At the HSE06@PBE level, the (010) surface of HfZrO4 (space group Pc) (5.0 Å film) shows a theoretical smallest direct gap of 5.298 eV.